First-principles data

At the DFT-PBEsol level, ordered Na$_{2}$Zn$_{0.5}$Cd$_{0.5}$S$_{2}$(001) [I222] (film 16.3 angstroms in thickness) shows an E$_{surf}$ of 0.3 J/m².

At the PET-MAD-S 1.6 (machine-learned potential) level, the (010) surface of VRuO4 [Cmmm] (10.0 Å film) shows an E$_{surf}$ of 0.9 J/m².

As measured, the (110) surface of InP (F-43m) has a surface energy of 0.86 J/m² ((110) face, fracture surface energy). According to DFT-PBE, the (110) surface of zinc-blende InP [F-43m] (8.4 Å film) has an E$_{surf}$ of 0.6 J/m².

According to DFT-PBE, the (110) surface of β-brass (CuZn) [Pm-3m] (8.4 Å film) has an E$_{surf}$ of 1.1 J/m².

According to DFT-PBE, CoNi$_{2}$Sn$_{2}$S$_{2}$ [C2/m] (remark: doubtful: it includes the strain energy of another functional's geometry) has a formation energy per atom of -0.3 eV per atom.

At the DFT-PBEsol level, zinc-blende Sn$_{0.5}$Ge$_{0.5}$ (remark: doubtful) shows a density of states within about 0.2 eV of the Fermi energy of 0.043 states/eV per atom.

At the DFT-PBE level, Si$_{2}$CGe(11$\bar{2}$0) [R3m] (film 8.8 angstroms in thickness) shows a density of states within about 0.2 eV of the Fermi energy of 0.257 states/eV per atom.

According to DFT (r2SCAN), anti-PbCl2-type Cs$_{2}$Se has a theoretical bandgap energy of 2.4 eV.

According to r2SCAN+rVV10, a nanosheet of Pt$_{3}$SSe$_{5}$ [Cm] (thickness 1 layer) has a theoretical minimum direct energy gap of 1.609 eV.

At the DFT (LDA) level, a nanosheet of Hf$_{2}$ZrS$_{6}$ [C2/m] (2L) shows a theoretical minimum direct energy gap of 1.060 eV.

At the DFT-PBEsol level, HfZr$_{5}$N$_{6}$O$_{3}$ [Cm] shows an average distance d$_{avg}$ from Hf to the 4 nearest atoms of 2.127 angstrom and an average distance d$_{avg}$ from Zr to the 4 nearest atoms of 2.140 angstrom.

At the DFT-PBEsol level, BaThTe$_{4}$ [C2/m] shows a formation energy per atom of -1.3 eV per atom.

At the DFT (r2SCAN) level, BaSr$_{2}$Sn$_{3}$O$_{9}$ [P$\bar{3}$m1] shows a conduction-band effective mass of 0.22 mₑ.

According to DFT (r2SCAN), Ag$_{4}$LiZn$_{3}$ [Im$\bar{3}$m] has an atomic volume of 15 A^3/atom.

At the MS2 level, a nanosheet of WTe$_{2}$ (with +2% equibiaxial strain applied in the sheet plane) shows an ionization potential of 4.9 eV.

At the PET-MAD-S 1.6 (machine-learned potential) level, Ge on the Al site in ordered AlSb$_{0.5}$As$_{0.5}$ [P$\bar{4}$m2] (1 out of 16) shows a ΔE$_{sub}$ of 1.0 eV.

Experiment gives CdS (P63mc) an electron affinity of 4.5 eV (approximate value). According to DFT (LDA), cubic CdS(110) [F$\bar{4}$3m] (film 4.2 angstroms in thickness) has an electron affinity (EA) of 4.3 eV.

According to r2SCAN+rVV10, NiSi(010) [Pmmn] (film 8.1 angstroms in thickness) has a density of states within about 0.2 eV of the Fermi energy of 0.287 states/eV per atom.

At the DFT-PBEsol level, a film with its surfaces parallel to the (111) planes of Pd (thickness of about 9 Å, with substitution of the outermost Pd by Co) shows a ⟨d$_{NN}$⟩ of 2.536 angstrom, a z$_{max}$ − z$_{min}$ of the atomic positions of 6.283 angstrom and a substituent–host NN distance in the slab of 2.536 angstrom.

According to PBEsol+D3, AlSb(110) (film 13.1 angstroms in thickness) (remark: doubtful: it includes the strain energy of another functional's geometry) has an E$_{surf}$ of 0.7 J/m².

At the DFT (r2SCAN) level, a neutral C interstitial defect in rock-salt ZrN [Fm$\bar{3}$m] (in the zirconium-rich limit, using a cell of 54 atoms) (remark: doubtful) shows a defect formation enthalpy ΔH$_{f}$ of 4.2 eV.

According to DFT (LDA), In on the Sn site in ordered Sn$_{0.25}$Ge$_{0.75}$ [R3m] (In doping level: 25%) has a density of states within about 0.4 eV of the Fermi energy of 0.178 states/eV per atom.

According to DFT-PBEsol, Mg on the Sc site in zinc-blende ScN [F$\bar{4}$3m] (Mg doping level: 3.7%) has a unit-cell parameter a of 4.837 angstrom, an average bond length at the dopant site (4 nearest neighbors) of 2.136 angstrom and a change in average atomic volume of -0.130 %.

At the hybrid DFT (HSE06) level, the (010) surface of Si2N2O [Cmc21] (8.3 Å film) shows a theoretical bandgap energy of 4.5 eV.